DFT results

γ-ZrH
functional: DFT-LDA
density of states within about 0.2 eV of the Fermi energy: 0.546 states/eV per atom
Fermi-surface average of vF: 3.516 10⁵ m/s

Pb2AsTaS6 (space group C2/m, No. 12)
functional: DFT (PBE)
mean distance between the arsenic site and the 6 closest atoms: 2.577 Å

Ni3AuAl (space group P213, No. 198)
functional: DFT (PBE)
a: 6.409 Å

ordered AlSb0.75P0.25 (space group Amm2, No. 38), Ima2-type ordering
functional: DFT (PBEsol)
energy relative to the ordered P-43m structure: 9.590 meV/atom